DFT results

crystal; space group; system; theory; remark; result
Mg4Hf4SbAs3; Amm2; -; r2SCAN+rVV10; doubtful: it includes the strain energy of another functional's geometry; energy of mixing from MgHfSb and MgHfAs in the I4/mmm structure 16.23 meV/atom
Cr₆YGe₆ (101̄1) surface; P6/mmm; slab thickness = 7.7 Å; r²SCAN; doubtful; net moment 0.58 μB/atom
VHf2NbC4; C2/m; (010) surface, 6.3 Å film; r²SCAN; doubtful: it includes the strain energy of another functional's geometry; surface energy 3.30 J/m2
BiZnCu (110) surface; F4̄3m; slab thickness = 10.9 Å; GGA-PBEsol; -; surface energy 0.65 J/m2